Calculated properties

Q: What does PBEsol+DMFT give for SnPt$_6$Cr (space group P4/mmm)?
A: The largest lasting moment of a d shell in the paramagnet is 3.460 μB and the largest instantaneous moment of a d shell is 3.715 μB.

Task: estimate the r²SCAN result for CuSc$_2$S (space group Cmcm).
Answer: volume 17.8 Å³/atom

Task: estimate the N12-SX result for Ag$_2$MgBaAs$_2$O$_8$ (space group P-3) (with the lattice vectors of BaMgAg$_2$V$_2$O$_8$).
Answer: calculated smallest direct gap 3.922 eV

Task: estimate the HSE06+D3 result for ordered As$_2$Te$_{1.5}$S$_{1.5}$ (space group Cm) ((001)-plane biaxial strain: +1.2%).
Answer: longest distance from Te to its first shell of neighbours 3.055 Å and strain normal to the (001) plane -0.783 %

Task: estimate the BLYP result for TaPb$_5$Sb$_3$O$_{15}$ (space group P3m1).
Answer: electron effective mass 0.45 m_e

Q: What does DD-RSH-CAM give for MoLi$_2$S$_4$ (space group I-42m)?
A: The calculated smallest direct gap is 3.165 eV.

Q: What does MACE-MPA-0 (machine-learned potential) give for Ga$_2$Hf$_5$B$_3$ (space group R-3m)?
A: The lowest optical phonon at the zone centre (negative if imaginary) is 48.36 cm⁻¹.

Task: estimate the DSH result for C$_3$ClN (space group P2$_1$/m) (under an applied pressure of 1.5 GPa).
Answer: calculated smallest direct gap 6.367 eV

Q: What does r2SCAN+D3(BJ) give for C4H20B4Br2N2O6 (space group P-1) (at 3 GPa)?
A: The bulk modulus is 32 GPa.

Q: What does PBEsol give for SrMoNO2 (space group P4/mmm)?
A: The formation energy is -2.00 eV/atom.

Q: What does BEEF-vdW give for InBiCl$_6$ (space group R-3)?
A: The calculated smallest direct gap is 2.731 eV.

Q: What does r²SCAN give for Cu$_3$CdO$_4$ (space group Pm-3n)?
A: The volume is 10.7 Å³/atom.